Simulation summary

1. HfNbCN in #160, neutral Va_Nb, 28-atom host supercell: LAK electronic DOS in a window of about ±0.4 eV centered on the Fermi energy 0.238 states/eV per atom